Simulation summary

amorphous (Ta₂O₅)₀.₆₃(Ga₂O₃)₀.₃₇ was studied in r2SCAN with HSE06's shift (remark: a learned potential made the glass), where its calculated Tauc gap equals 4.77 eV and its refractive index at 633 nm equals 1.985.